Compound, Symmetry, Functional, Calculated SOC-corrected band gap [eV]
AuRbTe, "P63/mmc, #194", HSE, 0.00
Sn2InAg5, "I4/mmm, #139", r²SCAN, 0.00
Pt3Pd4Ti, "Immm, #71", r²SCAN, 0.00
PtNiSbO6, "P42nm, #102", r2SCAN+U, 0.00
Au3CuBa2As4, "P-4m2, #115", HSE, 0.00
Pt6Ni2Ge, "C2/m, #12", r²SCAN, 0.00
InPd4La2As3, "P-4m2, #115", HSE, 0.00
GeSi7O16, P3121, HSE, 7.30